DFT results

## Pb4HgSe2Te3 (#160)
HISS results
mean electron effective mass: 0.18 m_e